Calculated properties

[r2SCAN+rVV10] Ni3V5Te8 (Pm) (remark: the magnetic order is undecided): magnetic moment = 0.06 μB per atom
[RPBE] fluorite-type Ga2Pt, (110) surface (remark: on (110), next to Pt): barrier to splitting gaseous CH4 in RPBE = 1.83 eV, transition-state energy for splitting CH4 in RPBE = 1.83 eV
[HSE06] Bi2Tc2O7 (Ima2): computed least direct gap = 2.37 eV
[r2SCAN] Ga4Si (P63/mmc): density = 4.87 g/cm³, energy above competing phases = 149 meV/atom, cohesive energy = 3.06 eV/atom, states at Fermi level = 0.28 per eV per atom
[r2SCAN] tetragonal Co2Cu4K2S5 (I4/mmm): shear modulus = 25 GPa, Young's modulus = 64 GPa
[r2SCAN+U] trigonal Ta2MnBa3O9 (P-3m1): volume = 14.1 Å³ per atom
[r2SCAN+rVV10] Er(OH)Se (P21/m) (remark: 4f levels left out): computed least direct gap = 3.00 eV
[r2SCAN+U+rVV10] monoclinic Sn2CrO6 (P2_1/c): formation energy = -1.97 eV per atom